[HSE06] Si5Ge4Sn (Imm2), -2.4% uniaxial strain along [001]: unit-cell edge length a = 4.007 Å, b lattice parameter = 4.013 Å, c lattice constant = 27.57 Å, D_calc = 4.119 g/cc, ⟨d_NN⟩ = 2.413 Å, shortest bond length from Si to its first coordination sphere = 2.374 Å
[HLE17] Hf2Co3Zn (P-3m1): magnetization M = 0.21 Bohr magnetons per atom
[PBEsol] Cd6 La1 Sc1 (P4/mmm): E_f = -0.27 eV per atom
[GFN1-xTB (tight binding)] γ-Ti3O5, +3% shear strain between [010] and [100] (remark: doubtful: the average over energy may be far from the value at the Fermi level itself, and can even change the other way): electronic DOS in a window of about ±0.4 eV centered on the Fermi energy = 1.376 states/eV per atom
[PBEsol] Ag1 Cu1 Mg1 Zn6 (Cm), +1.5% biaxial strain in the (010) plane, other dimensions held: computed band-gap energy = 0.00 eV
[r²SCAN+D3(BJ)] C28H24N2O4S4 (P-1), at 3 GPa: distance from hydrogen to the furthest atom in its first coordination sphere = 1.095 Å, volume change = -12.59 %
[MACE-MPA-0 (machine-learned potential)] Ga2 N1 Y6 (Fm-3m): atomic volume = 24.2 Å³/atom
[r²SCAN] NaLiMgZrSe4 (P2/m), -1.5% uniaxial strain along [100], other dimensions held: electron effective mass m* = 0.48 m₀
[PBEsol] C4 Hf2 Sc1 Ti1 (P2/m): E_f = -0.79 eV per atom
[HSE06] Cr1 Cs1 Te2 (R3m), at 2 GPa: maximum atom-resolved spin moment = 3.311 μ_B
[SevenNet-l3i5 (machine-learned potential)] Co1 Eu1 Zn3 (Pm-3m): atomic volume = 19.8 Å³/atom
[HSE06+BSE] α-KrF2 (I4/mmm), at 1.5 GPa: binding energy of the lowest Q = 0 exciton = 4.139 eV, photon energy of the first optically allowed exciton resonance = 4.621 eV
[r²SCAN] N2 O1 Ta1 Y1 (P3_221): m_h* (harmonic average over directions) = 0.697 m₀, ΔE relative to P21/c = 73.36 meV per atom
[MACE-MPA-0 (machine-learned potential)] ScSiIO6 (P312): E_f = -1.84 eV per atom
[BLYP] ordered Nb0.375Ta0.625 (P4/mmm) (remark: doubtful: it includes the strain energy of another functional's geometry): E_f = 0.02 eV per atom
[PBEsol] Mn1 Se8 Ti4 (C2/m): E_f = -1.09 eV per atom
[r²SCAN] SrCd2Sb2 (P-3m1), on the lattice of SrCd2As2: ⟨d_NN⟩ = 2.842 Å, Sb-site bond length averaged over the 7 nearest neighbours = 2.946 Å
[PBEsol] Au2 In2 Sb1 Sn1 (R3m): C33 = 89.28 GPa, C44 = 11.06 GPa, Poisson's ratio (Voigt–Reuss–Hill average) = 0.429, speed of sound (longitudinal, polycrystalline) = 3.038 km/s, shear sound speed (polycrystalline) = 1.067 km/s, elastic Debye temperature θ_D = 124.7 K
[B1WC] Ac1 Bi2 Li2 Na1 (P-3m1): computed band-gap energy = 0.86 eV
[r²SCAN+D3(BJ)] Al6 S1 Se3 Te2 (P3m1), -2% biaxial strain in the (0001) plane: electron effective mass m* = 0.46 m₀
[BEEF-vdW] Mn2 Ru3 Zn1 (P-3m1): electronic DOS in a window of about ±0.4 eV centered on the Fermi energy = 0.866 states/eV per atom, spin polarisation near the Fermi level = 39.68 %, maximum atom-resolved spin moment = 2.896 μ_B
[rigid-ion Morse (force field)] O5 Sr4 Zn1 (I4/m) (remark: without LO-TO splitting): ω_max(Γ) = 495 1/cm
[MACE-MPA-0 (machine-learned potential)] Rb2CdTiO4 (I-4): B_0 = 42 GPa
[rev-vdW-DF2] Ge1 S7 Sb4 (P-3m1), +1.5% biaxial strain in the (0001) plane, other dimensions held: electron effective mass m* = 0.22 m₀